First-principles data

HSE06 predicts that an O vacancy with added F near the interface of amorphous La2O3 on amorphous SiO2 (0.3 Å into the amorphous SiO2 from interface 1) (remark: one site in one model; a metastable level; the glass itself may hold the carrier; this method missed its lab check) has an Et − Ev (+1/0), a-La2O3 of 4.56 eV.